Simulation summary

With PBEsol, we obtain for cubic antiperovskite Ca3GeO (space group Pm-3m) (at 2 GPa) (remark: doubtful) a lowest zone-center optical phonon frequency (negative if imaginary) of 111.9 cm-1.

With r2SCAN+rVV10, we obtain for carbon (C) (space group Fd3̄m, no. 227) (remark: without LO-TO splitting) a highest Γ-point phonon frequency of 1325 cm-1. When C (Fd-3m) is measured, the highest zone-centre phonon is 1332 cm⁻¹ (diamond, single crystal, T2g, Raman).